Calculated properties

SnSb2Se2Te2, sheet, +3.2% uniaxial strain along a shortest lattice vector; DFT-LDA (remark: doubtful); work function Φ 4.9 eV
AsSb3Se3Te3 (No. 8); optB88-vdW; calculated direct gap Eg,dir 0.382 eV
C5NbTa2Ti2 (No. 160), under uniaxial strain of -2% in the [1-100] direction; GGA-PBEsol; cell volume per atom 10 Å^3/atom
Hf2N5NbZr2 (No. 160), -3% equibiaxial strain in (0001); SevenNet-0 (machine-learned potential); energy difference ΔE with respect to the unstrained lattice 20.25 meV per atom; average of the two in-plane principal stresses (tension taken as positive) -9.314 GPa
CrGaO3 (R32); GGA-PBE (remark: doubtful); hole conductivity effective mass (directional harmonic mean) 3.613 m_e
InSnTe2 (No. 123), +1% equibiaxial strain in (001); r²SCAN; D(E) averaged from about 0.2 eV below to about 0.2 eV above EF 0.380 states/eV per atom; average Fermi velocity 6.528 10⁵ m/s; energy difference ΔE with respect to the unstrained lattice 1.819 meV per atom; average of the two in-plane principal stresses (tension taken as positive) 1.027 GPa
ordered Hf0.75Zr0.25S2 (No. 38); GGA-PBEsol; density 6.189 g cm⁻³; average nearest-neighbor distance 2.514 angstrom; a 4.341 angstrom; cell length b 8.664 angstrom; lattice parameter c 12.60 angstrom; mean radius of the first coordination shell around the sulfur site 2.702 angstrom
Co3Ni5B4 (Amm2), -3% biaxial strain in the (001) plane; GGA-PBE; maximum distance from B to its first-shell neighbors 2.187 angstrom; εzz (z normal to the (001) plane) 2.745 %